## Cr2Te4O11 (P2_1/c)
r2SCAN+U results
mean Bader charge (Cr): 1.93 e
mean Bader charge (Te): 2.41 e
mean Bader charge (O): -1.23 e

## C16H15N3 (P-1)
r2SCAN+rVV10 results
elastic constant (C11): 28.1 GPa
elastic constant (C12): 5.9 GPa
elastic constant (C13): 9.9 GPa
elastic constant (C22): 15.3 GPa
elastic constant (C23): 11.1 GPa
elastic constant (C33): 16.2 GPa

## Ni2RhGa (P4/mmm)
r2SCAN results
mean Bader basin volume (Ni): 11.1 Å³
mean Bader basin volume (Rh): 15.4 Å³
mean Bader basin volume (Ga): 10.9 Å³

## K4Cu3O6 (C2/m)
r2SCAN results
magnetisation: 0.054 T
spin polarisation at Fermi level: 100 %

## PON (I2_12_12_1)
r2SCAN shifted to the HSE06 gap results
refractive index at long wavelengths: 1.73
electronic permittivity: 2.98
refractive index at 589 nm: 1.75
birefringence at long wavelengths: 0.098
birefringence at 589 nm: 0.107
Abbe number: 59

## C20H13IO2S (P-1)
r2SCAN+rVV10 results
electrons per atom (filled shells, S 3p): 2.7
band centre from the valence band top (filled shells, S 3p): -5.01 eV
electrons per atom (filled shells, I 5p): 4.9
band centre from the valence band top (filled shells, I 5p): -1.48 eV

## TiVAl6 (P4/mmm)
r2SCAN results
wavelength (dip in reflectance): 450 nm
reflectance (dip in reflectance): 47 %

## SmRu4Sn6 (I-42m)
r2SCAN results
plasma frequency: 1.51 eV
rms Fermi velocity: 1.77 ×10⁵ m/s
resistivity times mean free path: 39.6 ×10⁻¹⁶ Ω m²
lowest plasma frequency: 1.40 eV
highest plasma frequency: 1.72 eV
resistivity times mean free path along best axis: 30.6 ×10⁻¹⁶ Ω m²

## Pd2Au3Sn2 (C2/m)
r2SCAN results
states at the Fermi level: 0.31 per eV per atom

## BaSrCaWO6 (P-1)
r2SCAN results
energy above hull: 14 meV/atom
cohesive energy: 6.14 eV/atom
density: 6.29 g/cm³
formation energy with spin-orbit coupling: -3.046 eV/atom

## Sc2Ir5InSi2 (P4/mbm)
r2SCAN results
resistivity times mean free path along worst axis: 105 ×10⁻¹⁶ Ω m²

## hexagonal K2GeF6 (P6_3mc)
r2SCAN results
electrons per atom (filled shells, F 2p): 5.6
band centre from the valence band top (filled shells, F 2p): -1.30 eV